Simulation summary

WAlO4 in Cmmm by r2SCAN+U -> Al phonon band center 394 cm^-1, W phonon band center 174 cm^-1, O phonon band center 503 cm^-1
Zn4SeS3 in R3m by r2SCAN -> Zn phonon band center 150 cm^-1, Se phonon band center 171 cm^-1, S phonon band center 271 cm^-1
Ag3P2O7 in Imma by r2SCAN -> Ag phonon band center 105 cm^-1, P phonon band center 606 cm^-1, O phonon band center 484 cm^-1
TlCuSe in P4/nmm by r2SCAN+rVV10 -> average phonon frequency ⟨ω⟩ 84 cm^-1, Debye temp. (from avg. phonon frequency) 161 K, largest phonon band gap 9 cm^-1, zero-point energy 15.6 meV per atom, constant-volume specific heat capacity at 298 K 0.212 kJ/(kg K)
VAgAsO6 in C2/c by r2SCAN -> Ag phonon band center 140 cm^-1, V phonon band center 309 cm^-1, As phonon band center 278 cm^-1, O phonon band center 471 cm^-1
monoclinic SiAs in C2/m by r2SCAN+rVV10 -> Si phonon band center 342 cm^-1, As phonon band center 168 cm^-1
Al3Co in Pnma by r2SCAN -> Co phonon band center 217 cm^-1, Al phonon band center 275 cm^-1
TiGeO4 in I-4m2 by r2SCAN -> Ti phonon band center 349 cm^-1, Ge phonon band center 270 cm^-1, O phonon band center 480 cm^-1
VTiNaS4 in Cm by r2SCAN -> average phonon frequency ⟨ω⟩ 216 cm^-1, Debye temp. (from avg. phonon frequency) 414 K, largest phonon band gap 0 cm^-1, zero-point energy 40.1 meV per atom, constant-volume specific heat capacity at 298 K 0.631 kJ/(kg K)
HgY in Pm-3m by r2SCAN -> Y phonon band center 114 cm^-1, Hg phonon band center 54 cm^-1
ordered Hg0.25Cd0.75S in P-43m by r2SCAN+rVV10 -> Hg phonon band center 57 cm^-1, Cd phonon band center 99 cm^-1, S phonon band center 249 cm^-1
Cu2SrO4 in I41/a by r2SCAN -> Sr phonon band center 147 cm^-1, Cu phonon band center 277 cm^-1, O phonon band center 449 cm^-1